perovskite BaTiO₃ with 6 Ti replaced by Hf in a supercell of 8 formula units, one quasi-random cell, stress-free, space group Pmc21, pseudocubic axes a ≤ b ≤ c, single domain at 0 K and fixed strain / LDA (remark: not checked against measurements; the cell is polar, so this may be a frozen ferroelectric's response; its symmetry isn't settled) / dielectric constant along a between fields of ±1 MV/cm 66.1 / a-axis polarisation induced by a field of 1 MV/cm 5.76 μC cm⁻² / volumetric energy density on charging to 1 MV cm⁻¹ along a 2.80 J/cm³
the reaction cyclo[C(CHCH2)CHCHCHCHCH]* + O* → cyclo[C(CHCH)CHCHCHCHCH]* + OH* on Mo(110) / harmonic transition-state theory on r2SCAN+rVV10//rev-vdW-DF2 (remark: the same calculation in rev-vdW-DF2 missed its lab check on barriers) / log10 k_fwd (s⁻¹ per site, unit coverages) at 200 °C -1.1 / log10 k_fwd (s⁻¹ per site, unit coverages) at 300 °C 1.4 / log10 k_fwd (s⁻¹ per site, unit coverages) at 400 °C 3.1 / common logarithm of the rate constant of the back reaction in s⁻¹ per site, at 300 °C and unit coverages 8.3
C6* chain scission to CCCCC* and C* over Al-terminated Al₃Ti(110), chain-C6: a chain of bare carbon atoms / harmonic transition-state theory on r2SCAN+rVV10//rev-vdW-DF2 (remark: the same calculation in rev-vdW-DF2 missed its lab check on barriers; the barrier may be too low, as DFT didn't follow the whole path) / log10 of the forward rate constant in s⁻¹ at 200 °C -2.0 / log10 of the forward rate constant in s⁻¹ at 300 °C 0.6 / log10 of the forward rate constant in s⁻¹ at 400 °C 2.4 / common logarithm of the rate constant of the back reaction in s⁻¹ per site, at 300 °C and unit coverages 5.1
orthorhombic HfSi₂ (hafnium disilicide) (Cmcm), off-stoichiometric, +0.2 at.% Hf / PBEsol + dilute-defect thermodynamics (remark: the same calculation in r2SCAN missed its lab check on diffusion in compounds; a lower path may exist) / sum of effective vacancy formation and migration energies for Hf vacancy diffusion along b at 300 °C 8.97 eV / effective Arrhenius activation energy at 300 °C for interstitial diffusion of Hf along [010], defect formation included 8.71 eV
wurtzite-type AlN with chromium substituted on 16.7% of the cation sites, fully relaxed Al₄₀Cr₈N₄₈ supercell, one special quasi-random structure / r2SCAN+rVV10 / effective coordination number around Al 4.0 / mean bond length around Al 1.889 Å / effective coordination number around Cr 4.0 / mean bond length around Cr 1.960 Å / effective coordination number around N 4.0 / mean bond length around N 1.899 Å
Ge(001)/GeO₂ interface structure, interface ID: 1 / HISS (remark: one small model of the interface; the same calculation in HSE06 missed its lab check) / valence band discontinuity, Ev(Ge) − Ev(amorphous GeO₂) 4.05 eV / ΔEC = EC(a-GeO₂) − EC(Ge) 1.30 eV
Fe adatom on free-standing 1T-phase PtSe₂ monolayer with a single Pt monovacancy / HSE06+rVV10 on r2SCAN+rVV10 geometries (remark: the same calculation in r2SCAN+rVV10 missed its lab check; may not be converged; the atom pulls one of the sheet's from its place) / transition-state energy for penetration relative to the free atom -2.85 eV / relative energy of the pass-through transition state (zero: adatom on pristine sheet) -1.36 eV
a-SiO₂, surface OH number density = 4.1 per nm², etch step (*O)3Si(OH) + HF(g) → (*O)3SiF + H2O(g) (HF replacing OH, with a neighbouring group of the surface as the proton's relay), Si site with initial Si–O bond lengths of 1.60, 1.63, 1.64 and 1.64 Å, cell area 1.45 nm² / RPBE//r2SCAN+rVV10 (remark: r2SCAN+rVV10 missed its lab check on barriers; one patch of a glass that a learned potential made; one site of one small amorphous model; the surface is metastable, as it has a lower form) / Ea from the adsorbed state 1.54 eV / ΔETS (relative to the separated reactants) 1.36 eV / energy barrier of the back reaction from the adsorbed products 1.25 eV
amorphous indium zinc oxide with an atomic In:Zn ratio of 1:2, Zn atom (neighbours O at 1.92, 1.93 and 1.98 Å; nearest metal Zn at 2.72 Å; 2.02 Å from the defect) at an O vacancy (charge +1; the missing O was bonded to 4 Zn; nearest metals Zn at 1.9 Å, Zn at 1.9 Å, Zn at 2.0 Å, Zn at 2.4 Å and Zn at 3.4 Å) / HSE06 on r2SCAN geometries (remark: a learned potential made the glass; it may ionize in a larger cell; this form is never the stable one in HSE06) / Ns↑ − Ns↓ in the atom's PAW sphere 0.031 electrons / l = 1 projected spin population in the atom's PAW augmentation sphere 0.034 electrons / net spin of d character in the atom's projector augmented-wave sphere 0.007 electrons
amorphous HfO2 with 6.7 OH per nm², (cyclopentadienyl)tris(dimethylamido)hafnium adsorbed on a full inhibitor layer of hexanethiol (bound by HexSH + OH* → C6H13S* + H2O; 4.2 per nm²), less one molecule per cell,, 1.19 nm² cell / r2SCAN+rVV10 (remark: not checked against measurements; one patch of a glass that a learned potential made; the reference layer relaxed to a lower form) / molecular E_ads, negative for exothermic adsorption -0.90 eV
substitutional chlorine impurity (Cl_O) in an amorphous oxide of In and Ga in the atomic ratio 1:5, O site, originally CN = 3 with r(O–Ga) = 1.87, 1.91, 1.92 Å / HSE06 (remark: a learned potential made the glass; not checked against measurements; one site in one model) / transition level ε(+/-) measured down from the CBM -0.91 eV
polar orthorhombic (Pca21) Hf0.5Zr0.5O2 with N on 3.12% of the anion sites and compensating vacancies on 1.56% of the O sites, stress-free, one quasi-random Hf16Zr16O61N2 cell, uniform polarization reversal with oxygen crossing the cation planes, through Pbcm / HSE06 on r2SCAN+rVV10 geometries / calculated E_gap (at the transition state) 4.1 eV